Relaxed structures from a DFT study of a free-standing (011) film of 8 cation layers cut from polar orthorhombic (Pca21) Hf0.5Zr0.5O2; polar axis c, Hf and Zr in alternate planes, with 2 × (O replaced by 2 F) on each face per 37 Å² cell

They can include metastable forms, forms that only their symmetry keeps from distorting, and reference structures, such as a clean host or a free molecule. Many lattices were held, and may come from another functional. Learned potentials proposed many of the starting structures, and made any amorphous part.

A film (8 F, 8 Hf, 28 O and 8 Zr atoms), relaxed in r2SCAN+rVV10:
52
Lattice="5.2481 0 0 0.0182 7.1418 0 0 0 30.1" pbc="T T F"
F 5.187 3.466 7.002
F 4.872 6.726 7.03
F 3.92 1.667 8.572
Hf 0.144 0.02 8.788
O 1.308 1.684 8.767
Zr 0.179 3.416 8.874
F 3.585 4.57 8.998
O 0.981 5.295 9.03
O 3.995 6.936 10.246
Hf 2.742 1.655 10.404
Zr 2.433 5.397 10.589
O 1.364 0.061 10.651
O 4.444 2.823 10.682
O 1.708 3.392 10.75
O 3.782 5.108 12.144
O 3.256 1.087 12.35
O 1.157 5.338 12.313
Zr 5.063 7.04 12.304
Hf 0.097 3.534 12.398
O 0.684 1.608 12.793
O 4.021 3.311 13.953
Hf 2.736 5.215 14.03
O 1.427 3.584 14.119
Zr 2.428 1.692 14.197
O 4.432 6.516 14.18
O 1.735 6.886 14.484
O 3.679 1.453 15.823
Zr 5.057 3.397 15.84
O 1.071 1.754 15.907
O 3.331 4.796 15.926
Hf 0.116 7.061 16.009
O 0.689 5.106 16.332
O 1.651 7.023 17.495
O 4.366 2.995 17.682
Zr 2.5 5.194 17.734
Hf 2.73 1.607 17.795
O 4.178 6.973 17.773
O 1.683 3.325 18.066
O 3.8 4.908 19.368
O 1.062 1.311 19.528
Hf 0.083 3.296 19.525
O 1.133 5.297 19.603
Zr 5.011 6.856 19.648
O 3.733 1.726 19.687
O 1.551 3.235 21.051
O 3.659 6.784 21.122
Hf 2.588 4.986 21.216
Zr 2.425 1.391 21.289
F 4.215 3.656 21.413
F 1.136 6.885 21.576
F 2.865 1.712 23.095
F 2.478 5.058 23.098
